{"compound": "amorphous HfO2 with a surface fluorine density of 6.7 nm⁻²", "system": "surface Hf atom (bonded to 3 O and 3 F, and to O of the adsorbate; 2.7 Å below the adsorbate-free surface's top heavy atom) beside intact adsorbed H2O, adsorption density 0.84 nm⁻²", "method": "HSE06 ΔSCF on r2SCAN+rVV10 geometries", "remark": "its lab check passed, but had no case like this; one small patch, and a learned potential made the glass; the surface is metastable, as it has a lower form; a bond of the surface opens; less sure for a transition metal in a compound", "Hf 4f7/2 BE shift from the substrate signal [eV]": 0.75}